First-principles data

formula; symmetry; system; theory; remark; result
CdGa4Sb4Se; Imm2; -; rev-vdW-DF2; -; "ρ 5.41 g cm⁻³; energy relative to competing phases 20 meV per atom"
AlIn2N3; Cmc21; -; r²SCANh; -; calculated Eg 2.02 eV
BC2Sc2; I4/mmm; -; isotropic Eliashberg theory in r²SCAN; -; isotropic Eliashberg Tc (r2SCAN) 0.0 K
MgAlCrO4; Imma; -; r²SCAN; -; K0 194 GPa
Ca2Ga2H2O8Si; I-42m; -; r²SCAN; -; formation enthalpy -2.48 eV atom⁻¹
ordered ScSe0.8S0.2 (310) surface; I4/m; -; GGA-PBEsol; -; E_surf 0.53 J/m²
Zn2SiTe4; I-4; -; HSE; -; formation enthalpy -0.38 eV atom⁻¹
V3Ni; Pm-3n; (210) surface; r²SCAN; -; E_surf 2.84 J/m²
Cu2BeSnS4; I-42m; -; r²SCAN; -; "r2SCAN phonon thermal conductivity in the a direction at 300 K from Boltzmann transport theory 7.24 W/(m K); lattice contribution to the thermal conductivity along b at 300 K (Boltzmann transport, r2SCAN meta-GGA) 7.24 W/(m K); phonon thermal conductivity along the c axis at 300 K from r2SCAN Boltzmann transport calculations 6.88 W/(m K); phonon mean free path at which the normalized cumulative κL reaches 0.5 (BTE with r2SCAN, T = 300 K) 124.6 nm; direction-averaged phonon thermal conductivity of the isotopically pure crystal at 300 K from the Boltzmann transport equation with r2SCAN 7.21 W/(m K); four-phonon scattering rate of heat-carrying phonons normalized to their total rate at 300 K (Boltzmann equation, r2SCAN functional) 13.0 %"
Ba5O6Y; C2/m; -; rev-vdW-DF2; -; total magnetic moment per atom 0.00 μB per atom
Sc4InN3; P63/mmc; -; r²SCAN; "without scattering by electrons; metallic, and in good metals electrons carry most of the heat; the lattice part leaves out scattering by electrons, so may be too high"; "r2SCAN phonon thermal conductivity in the a direction at 300 K from Boltzmann transport theory 17.54 W/(m K); lattice contribution to the thermal conductivity along b at 300 K (Boltzmann transport, r2SCAN meta-GGA) 17.54 W/(m K); phonon thermal conductivity along the c axis at 300 K from r2SCAN Boltzmann transport calculations 6.82 W/(m K); direction-averaged phonon thermal conductivity of the isotopically pure crystal at 300 K from the Boltzmann transport equation with r2SCAN 14.00 W/(m K); maximum directional lattice thermal conductivity at 300 K from the Boltzmann transport equation with r2SCAN 17.54 W/(m K)"
CoTi2O2(PO4)2; P21/c; -; r²SCAN+U; -; "thermal-conductivity-weighted median phonon mean free path Λ50 at 300 K (Boltzmann transport, r2SCAN with Hubbard U) 24.6 nm; Γ_4ph/Γ_total of heat-carrying phonons at 300 K (r2SCAN+U, BTE) 8.7 %"
MnNi2In4; P4/mmm; -; r²SCAN; -; V/N 17.8 Å³ per atom
As4BeGe2Zn; I-42m; -; r²SCAN+rVV10; -; "ρ 5.18 g cm⁻³; energy relative to competing phases 14 meV per atom; cohesive energy per atom 3.46 eV atom⁻¹"
BeCdSi2P4; I-4; -; perturbation theory (r²SCAN); -; electronic dielectric constant supplied to AMSET 9.4
Ba2SrTe7Th; Imm2; -; r²SCAN+rVV10; -; total magnetic moment per atom 0.00 μB per atom
Cd3Se2Te; Cc; -; r²SCAN+rVV10; -; total magnetic moment per atom 0.00 μB per atom
I2O5Sb4 (100) surface; P21/c; -; r²SCAN+D4; -; ionization energy 6.41 eV
In3Mg2Y (100) surface; Pmmm; -; GGA-PBEsol; -; vacuum work function 3.97 eV
CaGe4O9; C2; -; r²SCAN; -; "electron density-of-states effective mass 0.37 m_0; valence-band DOS effective mass 18.53 m_0; closest approach in energy of the next band to the lowest conduction band in the vicinity of the CBM 2.75 eV; minimum directional electron effective mass 0.34 m_0; effective electron mass mn* in the direction of largest mass 0.40 m_0; energy separation between the CBM and the opposite-spin conduction band edge 0.00 eV"
Br6InSb; C2; -; r²SCAN+rVV10 with independent particles and HSE06's gap, at long wavelengths; -; "IPA birefringence Δn(0) in the static limit 0.049; long-wavelength refractive index (IPA) 2.21"
wolframite-type MgO4W; P2/c; -; r²SCAN; -; "maximum directional lattice thermal conductivity at 300 K from the Boltzmann transport equation with r2SCAN 10.28 W/(m K); lattice thermal conductivity enhancement on isotopic purification at 300 K (r2SCAN) 0.99 %"
Al2AsBi (113) surface; P-4m2; -; r²SCAN+rVV10; -; E_surf 0.72 J/m²
Bi2MgMnO6; P21/c; -; r²SCAN+U; -; "ρ 8.35 g cm⁻³; energy relative to competing phases 14 meV per atom"